DFT results

HfSn2SiO8 in Immm, (010) slab, 9.8 Å film / DFT (PBEsol) / CBM depth below vacuum: 5.60 eV
Ca2ZrO4 in Pbam, (010) slab, 19.6 Å film / r2SCAN+D3(BJ)-ATM / CBM depth below vacuum: 1.15 eV
SrYCuS3 in P21/m, (010) surface, 7.7 Å film / r2SCAN+D3(BJ) / CBM depth below vacuum: 2.83 eV
Li2SeI6 in R-3, sheet, 1 layer / MS0 / CBM depth below vacuum: 4.39 eV